Simulation summary

Formula & Symmetry & Method & Width of the transparency window above the lowest plasmon [eV] & Photon-energy span of the hyperbolic band [eV] & C* value in CIELAB colour space & Lightness in CIE L*a*b* colour space & a* & b* color value (+ yellow, − blue) \\
\hline
Mg3Pd3GeSb2 & P3m1 & r²SCAN & 0.00 & 0.00 & 58 & 78 & 20 & 55 \\
Zr4ON4 & I4/m & r²SCAN & 0.07 & 0.00 & 39 & 67 & 16 & 36 \\
NbBr2F2 & I4/mmm & r²SCAN & 1.20 & 0.68 & 6 & 51 & 6 & 1 \\
Cd2AuNbF6 & P-31m & r²SCAN & 0.53 & 2.82 & 14 & 83 & -1 & 14 \\
RbBaBiBr2 & P4/nmm & r²SCAN & 0.18 & 1.82 & 47 & 54 & 43 & 19 \\
SrHgI & P4/nmm & r2SCAN+rVV10 & 0.00 & 1.00 & 8 & 66 & -6 & -4 \\
HgNbS2 & P-6m2 & r2SCAN+rVV10 & 0.00 & 0.00 & 15 & 60 & 3 & -15 \\
MgCuSn & P4/nmm & r²SCAN & 0.00 & 0.00 & 28 & 64 & 2 & -28 \\
LiSb2Te & P4/mmm & r2SCAN+rVV10 & 0.00 & 0.00 & 0.00 & 98 & 0.00 & 0.00 \\
LiMgGe & F-43m & r²SCAN & 0.00 & 0.00 & 49 & 59 & 41 & 28 \\
WI2F6 & Fmm2 & r²SCAN & 1.33 & 1.54 & 9 & 51 & -9 & 3 \\
Ti2CBr2 & P-3m1 & r2SCAN+rVV10 & 0.00 & 0.71 & 9 & 57 & 7 & 6 \\
Rb2TlPo6 & Immm & r2SCAN+rVV10 & 0.00 & 2.98 & 5 & 86 & -1 & 5 \\
CaSiB5 & P4mm & r²SCAN & 0.12 & 0.43 & 12 & 53 & 1 & -12 \\
Ca4NiAu & Pmc21 & r²SCAN & 0.00 & 0.00 & 6 & 82 & 3 & 6 \\
KPt2B2 & Cmcm & r²SCAN & 1.25 & 0.84 & 10 & 51 & -1 & -10 \\